Compound & Symmetry & System & Functional & Remark & Result \\
\hline
AgHg$_2$InTe$_4$ & I$\bar{4}$2m & - & DFT-r2SCAN & - & phonon mean free path at 50% cumulative lattice thermal conductivity at 300 K (BTE, r2SCAN) 43.0 nm; τ$_{4ph}$⁻¹/τ$_{tot}$⁻¹ for heat-carrying modes (r2SCAN-BTE, T = 300 K) 40.0 % \\
M'-dysprosium orthotantalate & - & - & r²SCAN0 & - & theoretical density 9.36 g/cc; decomposition energy ΔE$_d$ (compound minus competing phases) -72 meV/atom \\
AgGaSeS & Cc & - & DFT-r2SCAN & - & r2SCAN Boltzmann-transport lattice thermal conductivity κ$_l$ along the best-conducting direction at 300 K 0.81 W/(m K) \\
Y$_2$Zn$_2$Te & P$\bar{6}$m2 & wavelength: 633, thickness: 10 & r²SCAN+rVV10, for the best-conducting or the mean polarisation & above a zero of ε1 at 1.87 eV that is too damped to count & lowest plasmon energy for the electric field along the most conductive direction or averaged over directions 13.91 eV \\
Y$_3$ScO$_6$ & R$\bar{3}$ & - & r²SCAN+rVV10 & - & net spin moment 0.00 Bohr magnetons per atom \\
MgAl$_2$Te$_4$ & I$\bar{4}$ & - & DFT-r2SCAN & - & atomic volume 32.9 Å^3/atom \\
ordered PbZr$_{0.5}$Ti$_{0.5}$O$_3$ & P4mm & - & PBE0 & - & computed min. direct gap 4.65 eV; theoretical density 7.84 g/cc; decomposition energy ΔE$_d$ (compound minus competing phases) 27 meV/atom \\
SnGeS$_3$ & P2$_1$/c & - & r²SCAN+rVV10 & - & net spin moment 0.00 Bohr magnetons per atom \\